Cs4Cu3AuSi4S12 (C2) by r²SCAN+rVV10 -> net spin moment 0.0 μB per atom
CsSrMgF5 (cesium strontium magnesium fluoride) (P4/nmm) by r²SCAN+rVV10 -> net spin moment 0.0 μB per atom